Simulation summary

NbAg (No. 51) | PBEsol | formation energy: 0.24 eV per atom
GeBi₂Te₄ (No. 160) | LDA | formation energy: -0.15 eV per atom [observed: GeBi2Te4 (R-3m): formation enthalpy = -114 kJ/mol]
Cs₂ZrWCl₆ (No. 164) | PBE | formation energy: -1.37 eV per atom
Hf5AlSiC3 (R3m) | AM05 (remark: doubtful: it includes the strain energy of another functional's geometry) | formation energy: -0.83 eV per atom